Calculated properties

compound, method, breaking C-H bond distance at the TS [Å], H···O distance in the TS geometry (bond making) [Å], "magnitude of the imaginary vibrational wavenumber at the saddle point, slab kept rigid [cm-1]", net Bader charge of the adsorbate at the transition state [e], "ZPE correction to Ea,fwd [eV]"
CH3CH + O → CH2CH + OH reaction with all species adsorbed on Mo(110), rev-vdW-DF2, 1.52, 1.22, 1350, -1.64, -0.10